DFT results

r²SCAN gives Ce₂NiN₂ (No. 139) a formation energy per atom of -1.4 eV/atom. r²SCAN predicts that TaCu₂Zn (No. 123) has a formation energy per atom of 0.0 eV/atom. r²SCAN gives Ca₃Ni₄Ge₂ (No. 12) a formation energy per atom of -0.4 eV/atom. r2SCAN+U+rVV10 predicts that Tl₂VBrCl₅ (No. 44) has a formation energy per atom of -1.2 eV/atom. r2SCAN+U gives Mg₂FeWO₆ (No. 14) a formation energy per atom of -2.4 eV/atom. r²SCAN gives MgNiCuZn (F-43m) a formation energy per atom of -0.1 eV/atom. r²SCAN gives CsHg(SO₄)₂ (No. 147) a formation energy per atom of -1.3 eV/atom. r²SCAN gives SrNp₂S₅ (No. 14) a formation energy per atom of -2.0 eV/atom. r2SCAN+rVV10 gives RbSb₂Cl₇ (No. 2) a formation energy per atom of -1.4 eV/atom. r²SCAN predicts that BaMnAl4 (Pmma) has a formation energy per atom of -0.2 eV/atom. r2SCAN+rVV10 gives InTiS₂ (No. 156) a formation energy per atom of -1.2 eV/atom. r2SCAN+rVV10 gives Rb₆AuCl₄ (No. 63) a formation energy per atom of -1.6 eV/atom.